Compound	Case	Method	Remark	E_B(Mn 2p3/2) (adsorbate-free surface E_vac = 0, calibrated to one experimental line) [eV]
(101) face of alpha-cristobalite SiO₂ carrying 4.9 hydroxyls per square nanometre as single silanols	Mn atom (in C5H5Mn; bonded to 5 C, and to 2 O of the surface) of the adsorbed product of the step O-H* + MnCp2 → O-Mn(C5H5)* + CpH, adsorption density 0.61 nm⁻²	HSE06 ΔSCF on r2SCAN+rVV10 geometries	its lab check passed, but had no case like this; its calibration, in a metal, may not carry over; the product may have lower forms; less sure, as electrons probably drifted into a level that the hole pulls down; about the mean of a spin-split line; less sure for a transition metal in a compound	646.57